Computed values

r2SCAN+rVV10 gives Cu(111) on NaTaO3(010) (orthorhombic perovskite structure) an interlayer distance at the interface of 2.12 Å.
r2SCAN+rVV10 gives a Cu$_{3}$Au(111)/zirconia(001) (baddeleyite type) stack an interlayer distance at the interface of 1.94 Å.